{"compound": "TaPtGe", "space_group": "Pnma", "method": "PET-OMat-S (machine-learned potential)", "G_Hill [GPa]": 55.78, "Young's modulus (Voigt–Reuss–Hill average) [GPa]": 152.3, "VRH Poisson's ratio": 0.365, "longitudinal sound velocity v_l (polycrystalline) [km/s]": 4.157, "aggregate shear-wave velocity V_S [km/s]": 1.915, "elastic Debye temperature θ_D [K]": 253.2}
{"compound": "Ge2Sn2STe3", "space_group": "P4mm", "method": "HSE06 hybrid DFT", "theoretical bandgap [eV]": 0.4}
{"compound": "CdCrF6", "space_group": "R-3", "method": "HSE06 hybrid DFT", "formation energy from the elements [eV per atom]": -2.5}
{"compound": "Ba2SnSe2S2", "space_group": "P21/m", "method": "GW (G₀W₀@HSE06)", "theoretical bandgap [eV]": 3.5}
{"compound": "FeSb2O6", "space_group": "P-31m", "method": "DFT (PBEsol)", "C13 [GPa]": 88.66, "C33 [GPa]": 161.1, "C44 [GPa]": 52.49, "highest spin magnetic moment among all atomic sites [μB]": 3.663, "VRH Poisson's ratio": 0.318, "longitudinal sound velocity v_l (polycrystalline) [km/s]": 6.012}
{"compound": "PbSnMgTe3", "space_group": "C2/c", "system": "C2 order with 71% unlike pairs", "method": "r2SCAN meta-GGA", "remark": "doubtful: a label or description may not fit the structure that was computed", "onset energy of strong light absorption (abs. coeff. 10/μm) [eV]": 1.221, "R(589 nm) [%]": 55.96, "n at 589 nm": 4.643, "imaginary refractive index (589 nm)": 3.214, "n at 193 nm": 1.418, "imaginary refractive index (193 nm)": 2.000}
{"compound": "TaW7", "space_group": "C2/m", "method": "TM", "theoretical bandgap [eV]": 0.0}
{"compound": "HfNbF6", "space_group": "I4/mmm", "method": "DFT-LDA", "electronic density of states near the Fermi level (within about 0.4 eV) [states/eV per atom]": 0.870}
{"compound": "ordered Sn0.5Si0.5C3", "space_group": "Amm2", "system": "+2% uniaxial strain along [010]", "method": "mBEEF", "n at 193 nm": 1.038, "imaginary refractive index (193 nm)": 0.907}
{"compound": "Pt5Sn2", "space_group": "P4/mmm", "system": "+1% uniaxial strain along [110]", "method": "r2SCAN meta-GGA", "electronic density of states near the Fermi level (within about 0.2 eV) [states/eV per atom]": 0.197, "strain energy E_s [meV per atom]": 1.096, "uniaxial tensile stress (negative in compression) [GPa]": 1.815}
{"compound": "Ga5NP4", "space_group": "Imm2", "method": "r2SCAN meta-GGA", "m_e* [m0]": 0.13}
{"compound": "BaFeSO6", "space_group": "P312", "method": "DFT (PBEsol)", "bulk modulus B_0 [GPa]": 125}
{"compound": "Hf5W2", "space_group": "R-3m", "method": "DFT (PBEsol)", "VRH Poisson's ratio": 0.399, "longitudinal sound velocity v_l (polycrystalline) [km/s]": 3.415, "aggregate shear-wave velocity V_S [km/s]": 1.402, "elastic Debye temperature θ_D [K]": 176.0}
{"compound": "Ge6Si5C3", "space_group": "Cm", "system": "+2% uniaxial strain along [001], other dimensions held", "method": "r2SCAN meta-GGA", "average nearest-neighbor distance ⟨d_NN⟩ [angstrom]": 2.082, "min. Si–1NN distance [angstrom]": 1.922, "largest Si–ligand distance in the first coordination shell [angstrom]": 2.369}
{"compound": "Zr4Fe7Ge6", "space_group": "Im-3m", "method": "DFT (PBEsol)", "remark": "doubtful", "formation energy from the elements [eV per atom]": -0.6}
{"compound": "SiSb4Te7", "space_group": "P-3m1", "system": "-2.4% biaxial strain in the (0001) plane", "method": "r2SCAN+rVV10", "a [angstrom]": 4.149, "lattice parameter c [angstrom]": 24.70, "D_calc [g/cc]": 6.350, "average nearest-neighbor distance ⟨d_NN⟩ [angstrom]": 2.966, "min. Te–1NN distance [angstrom]": 2.889, "largest Te–ligand distance in the first coordination shell [angstrom]": 3.169}
{"compound": "ScAl2Ga2N5", "space_group": "I-4m2", "system": "+1% biaxial strain in the (001) plane", "method": "HSE06 hybrid DFT", "out-of-plane strain normal to (001) [%]": -1.158}
{"compound": "SnSi6C3Ge4", "space_group": "Cm", "system": "+1.5% uniaxial strain along [100]", "method": "DFT (PBEsol)", "electronic density of states near the Fermi level (within about 0.4 eV) [states/eV per atom]": 0.192}
{"compound": "PtAlO4", "space_group": "P-421m", "method": "r2SCAN meta-GGA", "electronic density of states near the Fermi level (within about 0.4 eV) [states/eV per atom]": 0.450, "energy relative to the ordered I41md structure [meV per atom]": 4.070}
{"compound": "C8H7NS2", "space_group": "P21", "method": "r2SCAN+D4", "average volume per atom [Å³ per atom]": 11}
{"compound": "HfSe3", "space_group": "Cmcm", "system": "+1% biaxial strain in the (010) plane, other dimensions held", "lab value": "unstrained HfSe3 (ZrSe3 type, P21/m): optical gap = 1.02 eV (diffuse reflectance spectroscopy)", "method": "HSE03", "theoretical bandgap [eV]": 0.8}
{"compound": "Tl5Sn3", "space_group": "P4/mmm", "method": "HSE06 hybrid DFT", "remark": "doubtful: it relaxed to a cell whose proportions differ from the given one's by over 8%", "bulk modulus B_0 [GPa]": 30}
{"compound": "Al3PAs2", "space_group": "Immm", "method": "r2SCAN meta-GGA", "electronic density of states near the Fermi level (within about 0.2 eV) [states/eV per atom]": 0.323}
{"compound": "face-centered cubic argon", "system": "at 4 GPa", "lab value": "Ar (solid, Fm-3m) at ambient pressure: electron mass = 0.45 m_e (from Wannier series of CH3I impurity, impurity exciton spectra)", "method": "rVV10", "m_e* [m0]": 0.46}